First-principles data

According to r2SCAN, SrRhO₂ (No. 63) has a site moments (Rh) of 0.19 μB and a site moments (O) of 0.06 μB.
According to r2SCAN, Sc₄Pd₃Au₂ (No. 12) has an interband ε2 (3 eV) of 11 and an interband ε2 (5 eV) of 9.7.
According to r2SCAN, Na₃Np₂PuS₆ (No. 12) has a site moments (Np) of 3.62 μB and a site moments (Pu) of 4.81 μB.
At the r2SCAN level, TiNb2Mo (Fm-3m) shows a formation energy of 0.0 eV per atom.
According to r2SCAN, Rh2PtZn8 (Immm) has a width of hyperbolic range of 0.00 eV and a mean interband ε2 from 800 to 2500 nm of 37.
According to r2SCAN+rVV10, K₅BiCl₈ (No. 82) has a mean Bader charge (K) of 0.85 e, a mean Bader charge (Bi) of 1.78 e and a mean Bader charge (Cl) of -0.75 e.
According to r2SCAN, La₃RhGa₃ (No. 12) has a states at the Fermi level of 0.71 per eV per atom.
According to r2SCAN, RaSnO3 (Pm-3m) has an electron effective mass of 0.17 electron masses.
At the r2SCAN level, NdGa₆ (No. 125) shows an interband ε2 (0.5 eV) of 28, an interband ε2 (0.75 eV) of 33, an interband ε2 (1 eV) of 40, an interband ε2 (1.25 eV) of 48, an interband ε2 (1.5 eV) of 42 and an interband ε2 (2 eV) of 36.
At the HSE06 level, MgS₂O₆·6H₂O (No. 2) shows a theoretical band gap of 7.3 eV.
At the r2SCAN + SOC level, Rb₂K₃AtO₆ (No. 12) shows a valence spin splitting of 0.00 meV, a valence spin splitting coefficient α of 0.00 eV Å, a conduction spin splitting of 0.00 meV and a conduction spin splitting coefficient α of 0.00 eV Å.
According to r2SCAN, Ag₄BiP₁₀ (No. 160) has a width of hyperbolic range of 0.00 eV and a mean interband ε2 from 800 to 2500 nm of 7.6.
According to r2SCAN, CaTcO3 (Pnma) has a mean spins with what they induce (Tc) of 2.61 μB.
According to r2SCAN+U+rVV10, Ti3TeCl7 (P3m1) has a formation energy of -1.7 eV per atom.
According to r2SCAN, ZrRhPdAl (No. 216) has a volume of 16 Å³ per atom.
According to r2SCAN+rVV10, Ba₃CeZrS₆ (No. 167) has an electrons per atom (filled shells, Ba 5p) of 6.0, a band centre from the valence band top (filled shells, Ba 5p) of -13.94 eV, an electrons per atom (filled shells, Ce 5d) of 2.0, an electrons per atom (filled shells, Ce 4f) of 1.2, a band centre from the valence band top (filled shells, Ce 4f) of -0.64 eV and an electrons per atom (filled shells, Zr 4d) of 2.7.
At the HSE06 level, C₅H₄BrCl₂CuN (No. 15) shows a theoretical least direct gap of 3.12 eV.
According to r2SCAN, the Mössbauer signal from 193Ir nuclei in Y₂MgIr₄Si₃ (No. 115) has a mean isomer shift against Ir metal of 0.79 mm/s.
According to r2SCAN, Zr₂MnPd₉ (No. 123) has a mean Bader basin volume (Zr) of 12.3 Å³, a mean Bader basin volume (Mn) of 11.4 Å³ and a mean Bader basin volume (Pd) of 16.9 Å³.
According to r2SCAN+rVV10, LiSn₂Br₆ (No. 58) has a resistivity times mean free path along worst axis of 421 ×10⁻¹⁶ Ω m².
At the r2SCAN shifted to the HSE06 gap level, RbAcPdO3 (C2/m) shows a refractive index at 589 nm (at 3° from c) of 2.00, a refractive index at 589 nm (nearly perpendicular to the bc plane) of 2.27 and a refractive index at 589 nm (along b) of 2.40.
At the r2SCAN level, Ba₃InRh₂O₉ (No. 194) shows a largest spin moment within a sphere of 0.72 μB.
According to r2SCAN+U, CsRb₂CeF₆ (No. 14) has an electron mass (at 20° from the normal to the bc plane) of 0.56 m_e, an electron mass (along [10−1]) of 0.57 m_e and an electron mass (along b) of 0.61 m_e.
At the r2SCAN+rVV10 level, Rb₂SbBrCl₆ (No. 2) shows an electrons per atom (filled shells, Rb 4p) of 6.0, a band centre from the valence band top (filled shells, Rb 4p) of -9.67 eV, an electrons per atom (filled shells, Sb 5s) of 1.3, a band centre from the valence band top (filled shells, Sb 5s) of -11.11 eV, an electrons per atom (filled shells, Sb 5p) of 2.2 and an electrons per atom (filled shells, Br 4p) of 5.7.